First-principles data

1. alpha-Al2O3, tungsten substitutional on aluminum (W_Al), total magnetization (μB): 0 for q = +3, 1 for q = +2: r2SCAN (remark: a lower state was found; such values missed their lab check) Franck–Condon shift d_FC in charge state +3, from the geometry of charge state +2 1.15 eV, Huang–Rhys factor on the q = +3 potential energy surface, starting from the q = +2 structure 15, energy of the effective phonon mode at charge +3, 1D configuration coordinate for the +3/+2 transition 69 meV, Franck–Condon shift d_FC in charge state +2, from the geometry of charge state +3 1.16 eV, Huang–Rhys factor on the q = +2 potential energy surface, starting from the q = +3 structure 15, energy of the effective phonon mode at charge +2, 1D configuration coordinate for the +3/+2 transition 68 meV